Simulation summary

Formula; Symmetry; Case; Functional; Remark; Result
alpha-quartz SiO2; P3221; B on Si's site next to a vacancy of O, charge +1, C1 symmetry, local vibrational mode: the 3rd highest of 4, in a phonon gap; r2SCAN meta-GGA; its lab check passed, but had no case like this; "harmonic wavenumber 931 cm-1; harmonic wavenumber (¹⁰B in place of ¹¹B at the defect's B) 938 cm-1"
α-Al2O3; R-3c; C on O's site next to interstitial H, charge -1, C1 symmetry, local vibrational mode: the 2nd highest of 4, a bend or wag of H across its bond to C; HSE06 at r²SCAN's lattice; -; harmonic wavenumber 1163 cm-1
Si; -; Se_Si-H_i associate, charge +1, C3v symmetry, local vibrational mode: the highest of 2, mainly a stretch of Si-H; PBEsol at r²SCAN's lattice; -; harmonic wavenumber (64-site cell, one k-point) 1770 cm-1
beta-Si3N4; -; H_i, charge +1, C3 symmetry, local vibrational mode: the 3rd highest of 3, mostly of atoms other than the defect's H, 2-fold degenerate, in a phonon gap; RPBE at r²SCAN's lattice; "its lab check passed, but had no case like this; may lie within the host's longitudinal optical band"; harmonic wavenumber 767 cm-1
HfSiO4; I41/amd; P on Si's site next to interstitial H, charge 0, Cs symmetry, local vibrational mode: the 3rd highest of 6, a bend or wag of H across its bond to P; PBEsol at r²SCAN's lattice; may lie within the host's longitudinal optical band; harmonic wavenumber 1054 cm-1
4H-SiC; P63mc; C on Si's site next to Ge on Si's site, 4H polytype, charge 0, Cs symmetry, local vibrational mode: the highest of 4, mostly of atoms other than the defect's C, in a phonon gap; RPBE at r²SCAN's lattice; its lab check passed, but had no case like this; harmonic wavenumber 717 cm-1
Si0.5Ge0.5(100)-(2×1) with the single dangling bond of every dimer atom passivated by H; -; band of the bend of SiH bonded to three Ge (2 modes per cell) at the reacting site after the step Si-H* + Hf(NMe2)4 → Si-Hf(NMe2)3* + HNMe2, 1.2 nm² cell; rev-vdW-DF2; "one random arrangement of the alloy; the product may have lower forms"; harmonic wavenumber (intensity-weighted mean) 577 cm-1
monoclinic HfO2; P21/c; vacancy of O next to interstitial H, charge -1, at a 4-fold site of O, C1 symmetry, local vibrational mode: the 3rd highest of 3; HSE06 at r²SCAN's lattice; may lie within the host's longitudinal optical band; harmonic wavenumber 865 cm-1
AlN(0001) with 0.75 ML NH2 and 0.25 ML NH3 on the top-layer Al atoms; -; "band of the rock of NH2 bonded to Al (mixed with the wag of NH2 bonded to Al; rock of NH3 bonded to Al; the highest in wavenumber of 3 such; 5 modes per cell), 1.0 nm² cell"; GGA-PBEsol; the slab has an unscreened polarization field; harmonic wavenumber (intensity-weighted mean) 822 cm-1
wurtzite GaN; P63mc; Sn on Ga's site next to interstitial H, charge 0, Cs symmetry, local vibrational mode: the 2nd highest of 3; RPBE at r²SCAN's lattice; -; harmonic wavenumber (72-site cell, one k-point) 1287 cm-1
gaseous WO2⁻; -; doublet, anion of: tungsten dioxide; ωB97X-D3(BJ); -; "harmonic wavenumber (mode 1 of 3 in ascending order) 266 cm-1; harmonic wavenumber (mode 2 of 3 in ascending order) 929 cm-1; harmonic wavenumber (mode 3 of 3 in ascending order) 1001 cm-1"
molybdenite (MoS2); P63/mmc; N_S, 2H polytype, at the measured lattice, charge 0, C3v symmetry, local vibrational mode: the 2nd highest of 3, 2-fold degenerate; RPBE; -; harmonic wavenumber 548 cm-1
(110)-oriented germanium with hydrogen surface termination outside the reaction site; -; band of the scissor of PH2 bonded to Ge (one mode per cell) at the reacting site after the step PH3(g) → PH2* + H* (at two bonded surface atoms (bare Ge and bare Ge)), 1.4 nm² cell; GGA-PBEsol; the product may have lower forms; harmonic wavenumber 1022 cm-1
GaAs; -; As_Ga-Be_Ga associate, charge -1, Cs symmetry, local vibrational mode: the 2nd highest of 3; HSE06 at r²SCAN's lattice; -; harmonic wavenumber (64-site cell, one k-point) 500 cm-1
MgO; -; B_Mg-H_i associate, charge +2, Cs symmetry, local vibrational mode: the 7th highest of 7, a bend or wag of H across its bond to O; r2SCAN meta-GGA; -; harmonic wavenumber 748 cm-1
gaseous SnH2Br⁺; -; singlet, cation of: bromodihydridotin; ωB97X-D3(BJ); -; "harmonic wavenumber (mode 1 of 6 in ascending order) 326 cm-1; harmonic wavenumber (mode 2 of 6 in ascending order) 440 cm-1; harmonic wavenumber (mode 3 of 6 in ascending order) 561 cm-1; harmonic wavenumber (mode 4 of 6 in ascending order) 661 cm-1; harmonic wavenumber (mode 5 of 6 in ascending order) 2061 cm-1; harmonic wavenumber (mode 6 of 6 in ascending order) 2096 cm-1"